First-principles data

rhombohedral ordered CdSe0.6Te0.4 (R-3m, No. 166)
functional: PBEsol
formation enthalpy: -0.37 eV/atom

HfTiSiGe (P21/m)
functional: r2SCAN
unit cell dimension a: 5.179 Å
lattice parameter b: 3.694 Å
lattice constant c: 7.338 Å
D_calc: 8.257 g/cm3
mean nearest-neighbour distance: 2.565 Å
β angle of the conventional unit cell: 110.4 degrees

perfluoronaphthalene (C10F8), at 0.5 GPa
functional: r²SCAN+D3(BJ)
remark: doubtful
me*: 6.84 m_0

triclinic C4H4GaI3N2 (P-1, No. 2), (010) biaxial strain, ε = -2.4%
functional: rVV10
computed direct band gap: 2.052 eV

UZnGa (P63/mmc)
functional: PBEsol
lowest zone-centre optic mode frequency (negative when imaginary): -33.33 cm^-1

cubic LaPd4Ag (F-43m, No. 216)
functional: HSE06
computed energy gap: 0.00 eV

tetragonal LiCd2GaS4 (I-4, No. 82)
functional: PBEsol+D3(BJ)
me*: 0.21 m_0

monoclinic La7YO12 (Pm, No. 6), (001) biaxial strain, ε = -1.6%
functional: HSE06
maximum distance from La to its first-shell neighbors: 2.956 Å
ε⊥ (normal to the (001) plane): 1.286 %

PtPd8 (I4/mmm)
functional: PET-OMAD-S (machine-learned potential)
elastic stiffness coefficient c44: 68.25 GPa
ν (Hill average): 0.411
polycrystalline longitudinal sound velocity: 4.486 km s⁻¹
polycrystalline transverse sound velocity: 1.743 km s⁻¹
Debye characteristic temperature from elastic data: 240.9 K

cubic CsTlRuCl6 (F-43m, No. 216)
functional: PBEsol+DMFT
highest long-lived on-site d-electron moment in the paramagnetic (PM) phase: 1.742 Bohr magnetons
instantaneous d-shell moment (maximum over sites): 2.126 Bohr magnetons

tetragonal V5Te2 (I4/mmm, No. 139)
functional: r²SCAN+D3(BJ)
D_calc: 7.060 g/cm3
mean nearest-neighbour distance: 2.653 Å
unit cell dimension a: 3.190 Å
lattice constant c: 23.57 Å
average first-shell bond length around the V site: 2.823 Å

rhombohedral Au6Al (R-3, No. 148)
functional: PBEsol
formation enthalpy: -0.10 eV/atom

trigonal NbVS2Se2 (P-3m1, No. 164), ↑↓↑↓ spin stacking of (0001) planes
functional: PBEsol
electronic DOS in a window of about ±0.4 eV centered on the Fermi energy: 0.598 states/eV per atom
maximum spin magnetic moment on a single atom: 1.036 Bohr magnetons

tetragonal zinc molybdate (ZnMoO4) (I41/a, No. 88)
functional: HSE06
computed direct band gap: 3.246 eV
observed: ZnMoO4 (wolframite, P2/c): band gap 3.22 eV

tetragonal W2MnPtNi2 (P4mm, No. 99)
functional: r²SCAN+SOC
remark: not the ground state
magnetic moment per atom: 0.66 μB per atom

tetragonal Ba2Zr2O5 (P4/mmm, No. 123)
functional: LDA
remark: doubtful: it includes the strain energy of another functional's geometry
formation enthalpy: -3.30 eV/atom

triclinic C14H14N4O4 (P-1, No. 2), (001) biaxial strain, ε = +1.5%
functional: rVV10
strain energy: 0.168 meV atom⁻¹
mean biaxial stress (tension positive): 0.223 GPa

tetragonal Sr2RuSnO6 (P4/mmm, No. 123)
functional: SevenNet-l3i5 (machine-learned potential)
polycrystalline shear modulus in the Voigt-Reuss-Hill approximation: 75.00 GPa
Young's modulus E in the Hill approximation: 193.3 GPa
elastic stiffness coefficient c11: 275.1 GPa
elastic stiffness coefficient c12: 92.60 GPa
elastic stiffness coefficient c13: 89.01 GPa
elastic stiffness coefficient c33: 282.2 GPa

tetragonal CaLaCo4As4 (P4/mmm, No. 123)
functional: HSE06
remark: without LO-TO splitting
highest optical phonon frequency at Γ: 269 cm^-1

trigonal BaIrPtO6 (P312, No. 149), (0001) biaxial strain, ε = +0.5%
functional: M06-SX
computed energy gap: 1.47 eV

tetragonal ScPb2TaO6 (P4/mbm, No. 127), uniaxial [100] strain of -1%
functional: sX-LDA
computed direct band gap: 2.364 eV

Mg2As2O7 (P-1), on the lattice of Mg2V2O7
functional: r2SCAN
me*: 0.44 m_0

rhombohedral CsRb2Au3Sb2 (R-3m, No. 166)
functional: WC
formation enthalpy: -0.45 eV/atom

cubic aluminum (Al) (Pm-3n, No. 223)
functional: HSE06
electronic DOS in a window of about ±0.2 eV centered on the Fermi energy: 0.320 states/eV per atom